r2SCAN+rVV10 run on CaAg2PuCl8 in No. 10 finished: E_form = -1.79 eV/atom
r2SCAN run on Hf2Ti3N4 in No. 164 finished: CIELAB lightness L* = 77, a* coordinate in CIELAB color space = 4, b* = 10, CIELAB chroma = 11
r2SCAN run on delafossite AgAlO2 in R-3m finished: mean net atomic charge of Ag from Bader analysis = 0.52 e, mean net atomic charge of Al from Bader analysis = 2.58 e, mean net atomic charge of O from Bader analysis = -1.55 e
r2SCAN run on Fe6NiRh5 in No. 71 finished: E_form = -0.18 eV/atom
r2SCAN+rVV10 run on Rb3Ac3NpSe8 in No. 166 finished: magnetization M = 0.00 Bohr magnetons per atom
r2SCAN run on SrMgSn(PO4)2 in P-1 finished: Pugh's ratio B/G = 1.53, longitudinal wave speed cL = 4.24 km/s, transverse elastic wave velocity vt = 2.51 km/s, mean sound velocity vm = 2.78 km/s, Debye characteristic temperature = 338 K, minimum phonon thermal conductivity = 0.86 W/(m·K)
r2SCAN run on HfNi4B4 in No. 137 finished: wavelength of the reflectance dip = 720 nm, R at the reflectance dip = 50 %
r2SCAN run on NbMn2P12 in No. 15 finished: electron effective mass me* at 7° from c = 0.64 m_e, effective electron mass in the b direction = 1.9 m_e, me* at 7° from the (100) plane normal = 3.8 m_e
r2SCAN run on Ti5Mn4Au in No. 123 finished: Ti 3d projected DOS at the Fermi level (states/eV per Ti atom) = 0.58, Mn 3d projected DOS at the Fermi level (states/eV per Mn atom) = 0.65, Au 5d projected DOS at the Fermi level (states/eV per Au atom) = 0.16
r2SCAN+U shifted to the HSE06 gap run on Li4CrRhO6 in No. 1 finished: refractive index extrapolated to infinite wavelength = 2.47, high-frequency relative permittivity = 6.09, optical constant n at 589 nm = 3.05, zero-frequency electronic birefringence Δn(0) = 0.448, birefringence at 589 nm = 0.993, direct absorption onset at α = 1 μm⁻¹ = 1.86 eV
r2SCAN run on CaRh2Ga5 in No. 71 finished: plasma energy ħω_p = 4.60 eV, root-mean-square Fermi velocity = 6.20 ×10⁵ m/s, ρλ = 15.1 ×10⁻¹⁶ Ω m², smallest principal plasma frequency = 3.86 eV, ħω_p (max) = 5.55 eV, ρλ along the most favorable axis = 10.7 ×10⁻¹⁶ Ω m²
r2SCAN run on WMnRu2 in No. 225 finished: mean net atomic charge of W from Bader analysis = 0.76 e, mean net atomic charge of Mn from Bader analysis = 0.74 e, mean net atomic charge of Ru from Bader analysis = -0.75 e
r2SCAN run on Y2MgS4 in No. 36 finished: effective mass of electrons = 0.53 m_e
r2SCAN run on Co5NiPt6 in Immm finished: mean atomic volume = 13.4 A^3/atom
r2SCAN run on Sr3InAlSi2 in No. 44 finished: mean atomic volume = 29.0 A^3/atom
r2SCAN run on NdMg5Ni in No. 63 finished: mean net atomic charge of Nd from Bader analysis = 1.03 e, mean net atomic charge of Mg from Bader analysis = 0.50 e, mean net atomic charge of Ni from Bader analysis = -3.52 e
r2SCAN run on Ba2BN2Cl in No. 166 finished: calculated minimum direct energy gap = 3.30 eV
HSE06 run on TiWO4 in No. 10 finished: calculated band gap = 0.61 eV
r2SCAN run on MgSiB in No. 160 finished: ε2^inter(0.5 eV) = 0.00, ε2^inter(0.75 eV) = 0.00, ε2^inter(1 eV) = 0.03, ε2^inter(1.25 eV) = 0.07, ε2^inter(1.5 eV) = 1.5, ε2^inter(2 eV) = 5.9
r2SCAN+rVV10 run on InSbS in No. 8 finished: m*e (∥ layers) = 0.21 m_e, density-of-states mass of conduction electrons = 0.41 m_e, conduction band effective density of states Nc at 300 K = 6.5e+18 per cm³, E_CB2 − E_CB1 = 0.88 eV, effective mass (holes) = 0.51 m_e, hole effective mass parallel to the layers = 1.1 m_e
r2SCAN run on YPd2B in No. 180 finished: real relative permittivity (n² − k²) at 633 nm = 2.5, imaginary relative permittivity (2nk) at 633 nm = 17
HSE06 run on LiCaMoO4Cl in No. 11 finished: calculated band gap = 5.63 eV
r2SCAN+rVV10 run on NaCdPS4 in I-4 finished: E_hull = 44 meV atom⁻¹, cohesive energy (E_coh) = 3.31 eV/atom, ρ_calc = 2.69 g/cm³
r2SCAN run on La2Mn12P7 in No. 174 finished: mean net atomic charge of La from Bader analysis = 1.41 e, mean net atomic charge of Mn from Bader analysis = 0.62 e, mean net atomic charge of P from Bader analysis = -1.46 e
r2SCAN run on ScHfCo2 in Fm-3m finished: magnetization M = 0.28 Bohr magnetons per atom
r2SCAN run on Mo2Rh6Pt in No. 69 finished: mean net atomic charge of Mo from Bader analysis = 0.97 e, mean net atomic charge of Rh from Bader analysis = -0.22 e, mean net atomic charge of Pt from Bader analysis = -0.61 e
r2SCAN run on Pd8P2S in No. 12 finished: mean atomic volume = 14.8 A^3/atom
r2SCAN run on K2NaScF6 in No. 87 finished: first-neighbor distance r(Sc–F) = 2.01 angstrom, first-neighbor distance r(Na–F) = 2.24 angstrom, first-neighbor distance r(K–F) = 2.74 angstrom
r2SCAN run on Ca4Al in No. 72 finished: saturation magnetization = 0.025 T, spin polarization at EF = 17 %
r2SCAN run on La3CuSi2 in No. 62 finished: DOS at EF = 0.48 per eV per atom
r2SCAN run on RuRh3Pt4 in No. 12 finished: first-neighbor distance r(Rh–Pt) = 2.71 angstrom, first-neighbor distance r(Ru–Pt) = 2.71 angstrom
r2SCAN run on Ta3Nb2V in No. 12 finished: mean net atomic charge of Ta from Bader analysis = -0.09 e, mean net atomic charge of Nb from Bader analysis = 0.02 e, mean net atomic charge of V from Bader analysis = 0.23 e